Calculated properties

Q: What does DFT (PBEsol) give for rhombohedral BaTiO3 (-1.5% uniaxial deformation along [0001])?
A: The mean transverse strain is 0.207 %.

Q: What does GLLB-SC give for In2GaAlN4 in No. 42?
A: The calculated smallest direct gap is 1.630 eV.

Q: What does PET-OMat-S (machine-learned potential) give for ZrV4C3 in No. 194 (P = 5 GPa)?
A: The volume is 11.2 Å³ per atom.

Q: What does DFT (PBE) give for TaSiC2 in No. 156 (P3m1 configuration, 38% heteroatomic pairs) (remark: doubtful: it includes the strain energy of another functional's geometry)?
A: The formation energy is 0.04 eV per atom.